- a-InGaZnO4 surface, OH coverage 6.9 nm⁻², reaction O-SiHCl2* + H2O → O-SiHCl(OH)* + HCl (co-reactant's ligand exchange; following O-H* + SiHCl3 → O-SiHCl2* + HCl; the grafted Si is bonded to one O of the surface), surface cell area 1.16 nm²: rev-vdW-DF2//r2SCAN+rVV10 (remark: not checked against measurements; one patch of a glass that a learned potential made) adsorption energy before reaction (negative if bound) -0.74 eV, reaction energy (from the separated reactants to the separated products) -0.15 eV, reaction energy (from the separated reactants to the separated products, at the best site found) -0.36 eV, reaction energy (from the separated reactants to the adsorbed products, before desorption) -0.22 eV, desorption energy of the gaseous product 0.07 eV
- H-covered, 2×2-reconstructed In0.5Ga0.5P(001) surface, reaction SiH4(g) + H* → SiH3* + H2(g) (exchange with a surface group; the molecule's H atom bonds to the surface group's H atom, and the rest of the molecule stays on the surface) at a surface P atom, one H per dimer, 1.28 nm² cell: r2SCAN+rVV10 (remark: not checked against measurements; one random arrangement of the alloy) adsorption energy before reaction (negative if bound) -0.27 eV, reaction energy (from the separated reactants to the separated products) 0.16 eV, reaction energy (from the separated reactants to the adsorbed products, before desorption) 0.10 eV, desorption energy of the gaseous product 0.07 eV